DFT results

At the r²SCAN+rVV10 level, benzene adsorbed on α-quartz SiO2(0001) with 9.7 geminal silanols per nm² (molecular adsorption, coverage 0.70 nm⁻²) shows a net charge of the adsorbed species by Bader partitioning of 0.02 e and a vacuum level shift upon adsorption of -0.06 eV.
According to r²SCAN+rVV10 on rescaled rev-vdW-DF2 geometries, C in place of one Mo atom 2.1 Å below the Mo(110) surface (C relaxes off the site) (remark: the same calculation in rev-vdW-DF2 missed its lab check on pure metals; a host atom moved far off its site) has a ΔEf(C_Mo) vs. CH4(g) − 2 H2(g) and solid Mo of 3.52 eV and a segregation energy relative to the equivalent site 4.4 Å below the surface (negative if this site is favored) of -0.61 eV.
According to r²SCAN on r²SCAN+rVV10 geometries, a C atom (in C2H6HfO2; bonded to 3 H and O; C-O 1.43 Å) of the adsorbed product of the step O-H* + O-Hf(OMe)3* → (O)2Hf(OMe)2* + MeOH (earlier: Hf(OMe)4 monomer binds at O-H and loses OMe as MeOH) on hydroxyl-covered monoclinic HfO2(-111) with OH densities of 2.3 nm⁻² (terminal) and 2.3 nm⁻² (bridging) (0.76 nm⁻² coverage) (remark: the product may have lower forms) has a ground-state partial charge on C from Bader analysis of 0.48 e, a Bader charge of C with the core hole (hole charge included) of -0.60 e and a Bader electron gain ΔN of the adsorbate in response to core ionization (overestimates the transferred charge) of 0.18.
At the DFT (r2SCAN) level, a Ga atom (neighbours O at 1.85, 1.85 and 1.86 Å; H at 1.61 Å; nearest metal Zn at 2.81 Å; 1.61 Å from the defect) at an O vacancy holding one H (charge +1; as H on metal; the missing O was bonded to 2 Ga and 2 Zn; nearest metals Zn at 1.7 Å, Ga at 1.7 Å, Ga at 2.3 Å, Zn at 2.6 Å and Zn at 3.6 Å) in InGaZnO4 (amorphous) (remark: not checked against measurements; a learned potential made the glass; without the cell's charged background, about 0.2 eV higher per unit of positive charge; with the core hole its sign may differ) shows a Ga 1s BE shift (initial state only) vs. mean Ga BE of the defect-free film of 0.24 eV and a Ga 1s binding energy shift without final-state effects, relative to the same atom in the absence of the defect of 0.09 eV.
According to r²SCAN+rVV10, gadolinium-doped tetragonal HfO2 (space group P42/nmc) with Gd on 6.25% of its cation sites and compensating vacancies on 1.56% of its O sites (epitaxial constraint: polar phase (001), biaxial strain -3%, orientation of lowest energy for this phase, 1 SQS, Hf30Gd2O63) has a ⟨Z*⟩ of Gd of 4.03 e, a ⟨Z*⟩ of Hf of 5.26 e and a ⟨Z*⟩ of O of -2.63 e.
At the r²SCAN+rVV10 level, the reaction Hf(MeCp)2Me(OMe) → Hf(MeCp)2(OMe)* + Me* (Hf(MeCp)2Me(OMe) = methoxo(methyl)bis(methylcyclopentadienyl)hafnium) at a full inhibitor layer of (dimethylamino)trimethylsilane (bound by SiMe3(NMe2) → SiC5H14N* + ½ H2; 1.9 per nm²) on bare Ru(0001) (1.57 nm² cell) (remark: not checked against measurements; from a constrained structure, not a true saddle; the inhibitors move aside, over an unknown barrier; the top may be a constrained point on the way into the layer) shows a transition-state energy referenced to the reactants at infinite separation of 0.52 eV, an activation barrier relative to the adsorbed state of 1.21 eV and an ETS(inhibited) − ETS(uninhibited), each at its best site of 2.23 eV.
According to CCSD(T)//ωB97X-D3(BJ), the electron-induced dipolar dissociation of gaseous MoOCl3 into O⁻ and MoCl3⁺ (remark: not checked against measurements; some of this molecule's thresholds have a large triples correction) has a 0 K thermochemical threshold energy of 13.73 eV.
At the transition-state theory on HSE06-D3(BJ)//r²SCAN+rVV10 level, the reaction O-[C3H9Si]* + Hf(NMe2)4 → O-Hf(NMe2)3* + [C3H9Si]NMe2 (Hf(NMe2)4 = tetrakis(dimethylamido)hafnium) at a full inhibitor layer of (dimethylamino)trimethylsilane (bound by SiMe3(NMe2) + H* → SiC3H9* + C2H7N; 3.0 per nm²), less one molecule per cell, on hydroxylated monoclinic ZrO2(-111), with 4.5 bridging OH per nm² (1.33 nm² cell, gas at 10 Pa) (remark: not checked against measurements; from a constrained structure, not a true saddle; with estimated vibrations) shows a log10 of the rate constant from the adsorbed state in s⁻¹ at 250 °C of -5.4.
According to HSE06-D3(BJ)//r²SCAN+rVV10, the etch step *AlCl + HCl(g) → *AlCl-Cl + H (on 1 O) (HCl splitting its H-Cl bond; once the site has reacted with 1 HCl) on bare (0001) surface of α-Al2O3 (lateral cell area of 1.37 nm²) (remark: not checked against measurements) has an initial-state adsorption energy E_ads (negative values indicate binding) of -0.92 eV and a ΔE_rxn (separated reactants → product) of -0.41 eV.
At the LAK on r²SCAN geometries level, a Ga atom (neighbours O at 1.87, 1.92, 1.95, 1.95 and 1.97 Å; nearest metal Ga at 2.87 Å; 4.58 Å from the defect) at an O vacancy (charge +1; the missing O was bonded to 3 Ga; nearest metals Ga at 1.6 Å, Ga at 1.9 Å, Ga at 2.7 Å, Zn at 3.2 Å and Zn at 3.2 Å) in amorphous GaZnO_x (Ga/Zn = 1/1) (remark: a learned potential made the glass; this form is never the stable one in HSE06) shows a s-projected atomic spin population (PAW sphere) of 0.001 electrons, a np↑ − np↓ within the atomic PAW sphere of 0.002 electrons and a d-orbital spin population in the atom's PAW sphere of 0.001 electrons.
According to HSE06 on r²SCAN geometries, an O atom (bonded to 4 In at 2.08 to 2.39 Å) in In2O3 (amorphous) (defect-free, melt-quenched sample 1) (remark: such values missed their lab check; a learned potential made the glass) has a ¹⁷O quadrupole coupling constant (C_Q) of 2.08 MHz.
At the CCSD(T)//PBE0-D3(BJ) level, the gas-phase reaction Ti(OMe)3(OtBu) → Ti(OMe)2(OtBu) + OMe (remark: not checked against measurements) shows a BDE_298 of 400.1 kJ mol⁻¹.